DFT results

Q: What does r²SCAN ΔSCF on r²SCAN+rVV10 geometries give for an In atom (bonded to 3 C, and to O of the surface) of intact adsorbed InMe3 on silylated SiO2 (α-cristobalite, (101) face) with 2.4 –OSi(CH₃)₃ and 2.4 residual OH per nm² (coverage = 0.61/nm2) (remark: not checked against measurements; one of several forms of this termination)?
A: The core-level In 3d5/2 binding-energy shift (relative to In bonded to 3 C in gaseous InMe3) is -1.80 eV, the initial-state part of the In 3d5/2 shift (relative to In bonded to 3 C in gaseous InMe3) is -0.84 eV and the final-state (screening) part of the In 3d5/2 shift (relative to In bonded to 3 C in gaseous InMe3) is -0.96 eV.

Task: estimate the r²SCAN+rVV10 result for the reaction Si-O + HBr → Si-Br + H-O of one molecule with one Si-O bond in phosphosilicate glass (PSG) with P:Si = 1:8 (Si32P4O74 model) (reacted configuration for one typical 1.61 Å bond, starting first shell of attacked Si: 4 O, of departing O: 2 Si, starting angle at O 162°) (remark: the glass is a bond-switching model; the attacked bond doesn't fully break).
Answer: distance from the attacked Si to the leaving O 1.92 Å, distance from the attacked Si to the molecule's Br 2.39 Å, distance from the molecule's Br to the transferred H 3.83 Å and distance from the leaving O to the transferred H 0.99 Å

Task: estimate the r²SCAN+rVV10 result for ZrO2:Ce (Pca2₁, Ce on 6.25% of cation sites) ((001) epitaxial film, -3% biaxial strain, alloy modeled by one Zr30Ce2O64 SQS).
Answer: effective coordination number of Ce 6.6, mean bond length of Ce 2.240 Å, effective coordination number of Zr 6.8, mean bond length of Zr 2.125 Å, effective coordination number of O 3.4 and mean bond length of O 2.128 Å

Task: estimate the r²SCAN with HSE06 band edges result for interstitial Cr in wurtzite AlN (P63mc) (remark: a lower state may be missing).
Answer: highest stable charge 3 e and lowest stable charge 0.00 e

Q: What does r²SCAN+rVV10//rev-vdW-DF2 give for SiI4 adsorbed on Si-terminated ZrSi2(021) (axes c < a < b) (remark: the same calculation in rev-vdW-DF2 missed its lab check; some starts fell apart, so it may be short-lived)?
A: The adsorption energy (negative if bound) is -1.50 eV and the formation energy (against HI(g), SiH4(g) and H2(g)) is -4.26 eV.

Q: What does unimolecular rate theory on ωB97M-V//PBE0-D3(BJ) give for gaseous MoOCl4 (10 Pa mixed with 100 Pa of N2) (remark: this method missed its lab check on main-group rates)?
A: The log10 of an upper bound on the total one-step unimolecular decomposition rate in s⁻¹ (100 °C) is -8.4, the log10 of an upper bound on the total one-step unimolecular decomposition rate in s⁻¹ (200 °C) is -3.8, the log10 of an upper bound on the total one-step unimolecular decomposition rate in s⁻¹ (300 °C) is -0.9, the log10 of an upper bound on the total one-step unimolecular decomposition rate in s⁻¹ (400 °C) is 1.0 and the temperature at which an upper bound on the total one-step unimolecular decomposition rate reaches 0.01 s⁻¹ is 255 °C.

Q: What does HSE06 ΔSCF on r²SCAN+rVV10 geometries give for an N atom (in C8H25N4Sn; bonded to H, 2 C and Sn; donating an H bond to O) of reacted Sn(NMe2)4 (turned into C8H25N4Sn (with H from the slab, on Hf and O)) on (-111)-oriented monoclinic HfO2 after surface hydroxylation (2.3 × 10¹⁴ terminal and 2.3 × 10¹⁴ bridging OH groups/cm²) (coverage = 0.76/nm2) (remark: not checked against measurements; other products may be lower)?
A: The core-level N 1s binding-energy shift (relative to N bonded to 2 C and Sn in gaseous Sn(NMe2)4) is 1.43 eV.

Task: estimate the ωB97M-V/SMD//B3LYP-D4 result for the second transition state in the aqueous cleavage of the Si-O bond of Si(OSiH3)3-OH (a cluster model of SiO2) by water (helped by H3PO4) (3 further explicit waters, etchant at 1 mol/L, associative path; at this point: Si-O breaks).
Answer: Si-O Wiberg bond order (bond to the leaving group) 0.20, intrinsic atomic orbital charge on the central Si 1.90 e and intrinsic atomic orbital charge on the leaving O -0.72 e

Q: What does rev-vdW-DF2//r²SCAN+rVV10 give for the reaction ZrCl3* + F* + HCl(g) → ZrCl4* + HF(g) at the added Zr atom (originally bonded to 6 F) on β-phase ZrF4(100) with a single added ZrF4 unit (1.54 nm² supercell) (remark: not checked against measurements; a state may be metastable)?
A: The reaction energy of the ligand's uptake is 0.37 eV.

Task: estimate the PBEsol on HSE06 geometries result for the model's 5 O atoms bonded to one Al, one Ga and one In in the amorphous In3GaZn2O8 in a stack of amorphous Al2O3 on an amorphous In3GaZn2O8 substrate (remark: atoms' shifts narrowly missed their lab check; one small model of the interface).
Answer: mean initial-state O 1s binding-energy shift (relative to the mean line inside the amorphous In3GaZn2O8) -0.20 eV, lowest initial-state O 1s binding-energy shift (relative to the mean line inside the amorphous In3GaZn2O8) -0.46 eV and highest initial-state O 1s binding-energy shift (relative to the mean line inside the amorphous In3GaZn2O8) 0.10 eV

Task: estimate the scalar-relativistic r²SCAN result for an isolated neutral Fe–Ag atom pair (lowest electronic state found, interaction energy divided by the bare nuclear Coulomb repulsion) (remark: not checked against measurements).
Answer: screening function (2.2 Å apart) -0.000129

Q: What does rev-vdW-DF2 on r²SCAN+rVV10 geometries give for one Sr atom on free-standing monolayer 1H-MoS2 with one Mo vacancy (remark: the same calculation in r2SCAN+rVV10 missed its lab check)?
A: The binding energy (at its deepest site, against the free atom, positive if bound) is 4.66 eV, the energy relative to the free atom (at the transition state for passing through) is -3.67 eV, the energy relative to an adatom on the pristine sheet (at its deepest site) is -3.48 eV and the energy relative to an adatom on the pristine sheet (at the transition state for passing through) is -2.48 eV.

Task: estimate the r²SCAN+rVV10 result for the reaction N2(g) → N2* (addition to dangling bonds; one N atom bonds to each site) at an atom of a step's edge and a top atom bonded to it (bare Si and bare C) on 4H-SiC(000-1) with single-bilayer steps and hydrogen passivation everywhere but the reaction site (2.62 nm² supercell) (remark: not checked against measurements).
Answer: adsorption energy before reaction (negative if bound) -0.17 eV and reaction energy (from the separated reactants to the product) 0.85 eV

Q: What does rev-vdW-DF2 give for NO on Te's site in free-standing monolayer 2H-MoTe2 (remark: a lower bound, as the guest's own compounds aren't counted; not checked against measurements)?
A: The formation energy when neutral (Mo-rich, with N from N2 gas and O from O2 gas) is -0.40 eV and the formation energy when neutral (Te-rich, with N from N2 gas and O from O2 gas) is -0.14 eV.

Q: What does ωB97M-V//ωB97X-D3(BJ) give for gaseous GeCl(NMe2)2 (name: chlorobis(dimethylamido)germanium) (remark: spin-contaminated)?
A: The change in the cation's energy on relaxing from the neutral's geometry is -1.33 eV.

Q: What does PBEsol give for the (3 3 -1) face of cubic nickel monoaluminide (Pm-3m, cubic) (unreconstructed vicinal with (110) terraces, next-to-lowest-energy edge termination in PBEsol with chemical potentials halfway between their limits, least coordinated site 7-coordinate Ni, 0.5 Al missing per repeat compared with bulk and terraces) (remark: not checked against measurements)?
A: The surface energy (chemical potentials midway between the pure elements' limits) is 2.2 J/m2.

Task: estimate the ωB97M-V/SMD//B3LYP-D4 with 12 explicit outer waters and a learned potential's vibrations result for the aqueous conversion of [Ru(P2O7)(H2O)4]⁻ (octahedral, doublet, ligand bound by 2 phosphoryl O) to [Ru(HP2O7)(OH)(H2O)3]⁻ (octahedral, doublet, ligand bound by 2 phosphoryl O, protonated at phosphoryl O) (balanced by liquid water; ligand, in any protonation state: pyrophosphate) (remark: not checked against measurements; unsure by about 10 kJ/mol).
Answer: standard Gibbs energy change at 25 °C 25.0 kJ/mol

Task: estimate the r2SCAN result for an O atom (bonded to 2 In, 1 Ga and 1 Zn; 3.12 Å from the defect) at an O vacancy holding two H (charge 0; as two H on metals; the missing O was bonded to 3 In and 1 Zn; nearest metals In at 1.9 Å, In at 2.5 Å, In at 2.5 Å, Zn at 2.6 Å and In at 3.6 Å) in amorphous In-Ga-Zn-O (In:Ga:Zn = 5:1:3) (remark: not checked against measurements; a learned potential made the glass; with the core hole its sign may differ).
Answer: initial-state O 1s binding-energy shift (relative to its element's mean in the defect-free film) 0.28 eV and initial-state O 1s binding-energy shift (relative to the same atom without the defect) -0.12 eV

Task: estimate the harmonic transition-state theory on r²SCAN+rVV10//rev-vdW-DF2 result for the decomposition of surface-bound SiI3OCH3 to surface-bound CH3O and SiI3 on silicon-terminated TaSi2(10-12) (remark: the same calculation in rev-vdW-DF2 missed its lab check on barriers; the path may rise further; only an estimate, as no saddle converged; further bonds break past the saddle).
Answer: log10 of the forward rate constant in s⁻¹ (200 °C) 7.7, log10 of the forward rate constant in s⁻¹ (300 °C) 8.4, log10 of the forward rate constant in s⁻¹ (400 °C) 9.0, log10 of the backward rate constant in s⁻¹ (300 °C, per site at unit coverages) -2.8 and log10 of the reaction probability per collision from the gas (300 °C) -4.0

Q: What does DD-RSH-CAM give for interstitial N in wurtzite CdSe (P63mc) (remark: a lower state may be missing; spin-orbit coupling matters here, and is left out; a charge may not be stable; this method missed its lab check)?
A: The transition level above valence band (+2/+1) is 0.16 eV, the transition level below conduction band (+2/+1) is 1.94 eV, the transition level above valence band (0/-1) is 2.01 eV and the transition level below conduction band (0/-1) is 0.09 eV.

Task: estimate the r²SCAN+rVV10 result for the reaction S-S + HF → S-F + H-S of one molecule with one S-S bond in amorphous GeS2 (at one 2.02 Å bond picked for a low product and as typical, with the attacked S bonded to 1 S and 1 Ge, and the leaving S to 1 S and 1 Ge at an angle of 105° to the bond, before the molecule comes) (remark: a learned potential made the glass).
Answer: Bader charge of the attacked S -0.28 e and Bader charge of the leaving S -0.29 e

Q: What does HISS give for one F atom replacing one O atom in amorphous In-Ga oxide (In:Ga atomic ratio 3:1) (O site, host d(O–In) = 2.15, 2.16, 2.17, 2.21 Å, E_F = E_CBM, μ = ½E(F2) and ½E(O2)) (remark: a learned potential made the glass; not checked against measurements; one site in one model)?
A: The formation energy (charge +1) is -0.24 eV.

Task: estimate the r²SCAN+rVV10 result for a shorted capacitor of wurtzite Al0.67Sc0.33N (0001) on Pt(111) and under Ti-ended TiN(111) (8 cation planes thick, ordered alloy with zigzag chains of the rarer cation, fcc Pt and rock-salt TiN strained to fit the film, abrupt single-domain model, polarized toward the top interface) (remark: not checked against measurements; the top electrode is strained by up to 5.6%).
Answer: out-of-plane electric field in the film (negative if it opposes the polarization) -0.8 MV/cm

Task: estimate the HSE06 result for K(i) in monoclinic hafnium zirconate (Pc, monoclinic) (ordered phase of the alloy, lowest-energy point on the hopping path) (remark: a rival form or path lies close; not checked against measurements).
Answer: lowest principal value of the elastic dipole (positive if it expands the crystal) (charge +1, Fermi level at the valence band top) 15.0 eV, middle principal value of the elastic dipole (positive if it expands the crystal) (charge +1, Fermi level at the valence band top) 26.8 eV and highest principal value of the elastic dipole (positive if it expands the crystal) (charge +1, Fermi level at the valence band top) 34.9 eV

Q: What does TASK on r²SCAN geometries give for 4H-SiC (P63mc) with B on 0.781% of the C sites (3.8×10²⁰ cm⁻³) (periodic array of neutral dopants, site beside 4 Si (quasi-cubic), at the undoped r2SCAN lattice, site symmetry 3m, no spin-orbit coupling) (remark: not checked against measurements; another form is close in energy, and other methods may prefer it; its carriers are neither clearly free nor bound; the valence band edge is ill-defined)?
A: The theoretical mean energy of the minority-spin impurity band in the gap (above the valence band edge) is 0.19 eV, the theoretical bottom of the minority-spin impurity band in the gap (above the valence band edge) is 0.02 eV, the theoretical top of the minority-spin impurity band in the gap (above the valence band edge) is 0.29 eV, the filling of the minority-spin impurity band in the gap is 29 %, the share on B of the minority-spin impurity band in the gap is 16 % and the share on B's neighbors of the minority-spin impurity band in the gap is 16 %.

Q: What does PBEsol on HSE06 geometries give for Ni(Ga) in hexagonal gallium mononitride (charge 0, spin 3/2, about C3v symmetry, nucleus: Ga with 4 N at 1.94 to 1.96 Å, 3.17 Å from the atom with the most spin, mean of 3 alike, the higher in isotropic coupling's size of 2 such) (remark: the isotropic part lacks core polarization)?
A: The isotropic ⁶⁹Ga hyperfine coupling a is -1.40 MHz and the axial ⁶⁹Ga hyperfine coupling b (A∥ = a + 2b) is 1.35 MHz.

Task: estimate the ωB97M-V//ωB97X-D3(BJ) result for the gas-phase dissociative ionization e⁻ + LaCl2(OMe) → LaCl(OMe)⁺ + Cl + 2 e⁻ (remark: not checked against measurements).
Answer: thermochemical threshold energy at 0 K 10.64 eV

Q: What does r²SCAN+rVV10 give for a single Fe atom on free-standing graphene with a V4 pore formed by removing a C atom together with its three nearest neighbours, 6 rim atoms each capped by one H (relaxed adsorbed position, 74 atoms per periodic cell of the sheet)?
A: The work function (on the atom's side) is 3.96 eV.

Q: What does rev-vdW-DF2 give for the band of the rock of SiH3 bonded to Si (mixed with the motion of the slab's own bonds; 2 modes per cell) at the reacting site after the step SiH4(g) → SiH3* + H* (at the two atoms of one dimer (bare Si and bare Si)) on clean Si0.25Ge0.75(001)-2×1 (2.5 nm² surface cell) (remark: the product may have lower forms)?
A: The harmonic wavenumber (intensity-weighted mean) is 495 cm-1.

Q: What does r2SCAN give for a Si dangling bond (backed by two Si and one O) near the interface of SiO2 on Si(001) (model 3) (0.8 Å from interface 2 on the Si side) (remark: one site in one model; the same calculation in HSE06 failed its lab check)?
A: The transition level above valence band of Si (+1/0) is 0.28 eV.

Q: What does HSE06 on r²SCAN geometries give for the coherent twin boundary on (111) in Ge (Fd-3m) (under 2% tensile biaxial strain in the plane, repeated every 36 Å) (remark: not checked against measurements; the cell has little or no gap; a shift away from the gap comes only from the repetition)?
A: The theoretical band gap narrowing is 0.048 eV, the valence band edge relative to the perfect crystal's is -0.001 eV and the conduction band edge relative to the perfect crystal's is -0.049 eV.

Task: estimate the r²SCAN-D4//ωB97X-D3(BJ) result for the gas-phase dissociative electron attachment e⁻ + BEtCl2 → BCl2⁻ + C2H5 (remark: not checked against measurements).
Answer: thermochemical threshold energy at 0 K 2.91 eV